DFT results

In6IrO12 (space group R-3), at 600 K; r2SCAN; a-axis lattice thermal conductivity of a single 100 nm grain: 1.6 W m-1 K-1; grain-interior phonon thermal conductivity parallel to b at 100 nm grain size: 1.6 W m-1 K-1; single-grain lattice thermal conductivity κ_l (c axis, 100 nm grain): 2.1 W m-1 K-1